First-principles data

CoAg2Cu3 (P-3m1), (11-20) surface, 8.0 Å film by r2SCAN meta-GGA → vacuum work function 4.25 eV
CrTiSiN(112̄0) (R3m, rhombohedral), 7.2 Å film by r2SCAN meta-GGA → vacuum work function 3.63 eV